{"compound": "a-InGaZnO4 (cooling rate 3 K/ps)", "system": "Zn atom (bonded to 4 O; 3.06 Å from the defect) at interstitial H (charge -1; as a hydroxyl; nearest metals Ga at 2.4 Å, Zn at 2.6 Å, Ga at 2.6 Å, In at 2.7 Å and In at 2.9 Å)", "method": "HSE06 on r2SCAN geometries", "remark": "such values missed their lab check; a learned potential made the glass; metals trap two of the electrons, and in HSE06 such forms are almost never as stable as charge +1; includes a lasting rearrangement of the glass", "⁶⁷Zn NQCC (C_Q) [MHz]": 17.2}